DFT results

## lutetium-doped HfO2 in the polar Pca2_1 phase, Lu on 6.25% of cation sites with compensating V_O on 1.56% of O sites, (001) film, equibiaxial strain -2%, one SQS realization, cell contents Hf30Lu2O63
r²SCAN results
remark: not checked against measurements
computed band gap E_g (counting any defect levels): 3.9 eV

## tetragonal germanium dioxide, rhodium replacing germanium (Rh_Ge), spin state with total moment 2 μB for defect charge +1 and 1 μB for defect charge 0
HSE results
remark: such values missed their lab check
Franck–Condon relaxation energy in charge state +1 after a vertical transition from charge state 0: 0.68 eV
Huang–Rhys factor for lattice relaxation after the charge-state change 0 → +1, evaluated in charge state +1: 9.2
effective phonon energy at charge +1, +1/0 configuration coordinate: 63 meV
Franck–Condon relaxation energy in charge state 0 after a vertical transition from charge state +1: 0.70 eV
Huang–Rhys factor for lattice relaxation after the charge-state change +1 → 0, evaluated in charge state 0: 9.3
effective phonon energy at charge 0, +1/0 configuration coordinate: 65 meV

## bixbyite indium oxide, bromine replacing oxygen (Br_O), spin state with total moment 0 μB for defect charge +3 and 1 μB for defect charge +2
DD-r2SCAN results
total mass-weighted distortion ΔQ (+3/+2): 5.64 amu^½ Å
maximum atomic displacement between charge states +3 and +2: 0.36 Å

## zinc-blende ZnS (space group F-43m, No. 216), pair made of silver replacing zinc and a missing zinc atom (Ag_Zn–v_Zn), lowest-energy structure taken separately for each charge
HSE results
remark: the pair may not be bound; not checked against measurements
minimum dE_f/dε over defect orientations for biaxial tensile strain in the (001) plane, q = -3, E_F at the VBM: -12 meV/%
maximum dE_f/dε over defect orientations for biaxial tensile strain in the (001) plane, q = -3, E_F at the VBM: 0 meV/%
strain derivative of the defect formation energy for uniaxial stress along [110] (tensile strain positive), charge state -3, E_F at the VBM, minimum over defect orientations: -9 meV/%
upper limit over orientations of the formation energy vs. tensile strain slope, uniaxial stress along [110], charge -3, Fermi energy at the valence band edge: 1 meV/%